Simulation summary

| compound | space group | case | theory | calculated density [g/cm^3] | energy of cohesion [eV atom⁻¹] | expt. |
|---|---|---|---|---|---|---|
| ZnMoO4 | I-4 | no spin | r2SCAN meta-GGA | 2.50 | 5.02 | ZnMoO4 (P-1): density = 4.34 g/cm³ |